Computed values

monoclinic LiYO2 (space group P21/c), -2.4% uniaxial strain along [010] by PET-OMAD-S (machine-learned potential) → total energy per atom referenced to zero strain 2.950 meV atom⁻¹, σ_uniaxial (tensile > 0) -3.049 GPa
2H-MoTe₂, -1% biaxial strain parallel to (0001) by HSE06@PBE → calculated band gap Eg 1.08 eV [observed: unstrained MoTe2 (2H, P63/mmc): band gap = 1.0 eV (indirect, bulk)]
Ca₃CSe (space group Pm-3m, #221) by DFT (LDA) → B0 53 GPa
ZrH₂ (space group Fm-3m, #225), cell parameters taken from TiH₂ by DFT (LDA) → near-Fermi-level density of states (DOS, window half-width ≈ 0.2 eV) 0.354 states/eV per atom, average band velocity magnitude at EF 3.197 10⁵ m/s, second-order elastic constant C11 243.1 GPa, second-order elastic constant C12 438.6 GPa, second-order elastic constant C44 -96.38 GPa
MoCr₂Si₆ (space group C222, #21) by DFT-PBEsol → mean atomic volume 12.3 Å³ per atom
RuCo₂NiSi₈ (space group R3m, #160), -4.5% uniaxial strain parallel to [11-20] by SevenNet-0 (machine-learned potential) → total energy per atom referenced to zero strain 2.025 meV atom⁻¹, σ_uniaxial (tensile > 0) -0.944 GPa
GaSbSe₂Te, isolated sheet, under an in-plane biaxial strain of +1.5% by DFT (LDA) → total energy per atom referenced to zero strain 3.598 meV atom⁻¹, average in-plane stress (tensile positive) 1.423 N/m
Tl₂ClI, isolated sheet, under an in-plane biaxial strain of +1.5% by rSCAN (remark: doubtful) → IP 5.33 eV
gamma-ZrH (space group P42/mmc), at 12 GPa by DFT-r2SCAN → calculated band gap Eg 0.00 eV
MnS (space group R-3m) by MS2 → net spin moment 0.00 μ_B/atom
BaSrZr2O6 (space group Imm2) by DFT-PBE (remark: doubtful: the cell may not be fully relaxed) → volumetric mass density 5.607 g/cm3, average distance from each atom to its closest neighbor 2.234 Å, a-axis lattice constant 5.947 Å, cell length b 8.409 Å, lattice constant c 5.963 Å, mean distance d_avg of the 6 nearest atoms from the Zr site 2.105 Å
HgCdS₂ (space group P3m1, #156) by DFT (LDA) → GH 16.20 GPa, polycrystalline Young's modulus (Hill) 45.47 GPa, second-order elastic constant C11 103.9 GPa, second-order elastic constant C12 72.82 GPa, second-order elastic constant C13 61.16 GPa, second-order elastic constant C33 109.8 GPa
In2GaAl3P6 (space group Cm), +2% uniaxial strain along [010] by GFN1-xTB (tight binding) → mean atomic volume 23.3 Å³ per atom
CoPt₂NiSi₄ (space group Pm, #6), +4.5% biaxial (001) strain at constant perpendicular cell length by DFT (LDA) → near-Fermi-level density of states (DOS, window half-width ≈ 0.2 eV) 0.353 states/eV per atom
W₃MoO₁₂ (space group I4mm, #107), -0.8% uniaxial strain parallel to [001] by DFT-r2SCAN → mean lateral strain ε_lat 0.131 %
PbGeSSe (space group Pmm2, #25) by DFT-PBE → volumetric mass density 6.074 g/cm3, average distance from each atom to its closest neighbor 2.742 Å, a-axis lattice constant 4.055 Å, cell length b 5.830 Å, lattice constant c 4.519 Å, mean distance d_avg of the 6 nearest atoms from the Ge site 3.028 Å